Formula; Space group; Method; Result
C5H5NO3S; P21/c; HSE06; "calculated smallest valence-to-conduction band separation at the same k-point 4.28 eV; calculated band-gap energy (incl. SOC) 4.26 eV"
orthorhombic AuRhNi₁₄; Amm2, no. 38; r2SCAN; "magnetization 0.72 T; spin polarisation P(EF) -68 %"